First-principles data

Crystal & Space group & Theory & Average volume per atom [A^3/atom] \\
\hline
Ba3Sn4Bi & #140 & r²SCAN+rVV10 & 35.4 \\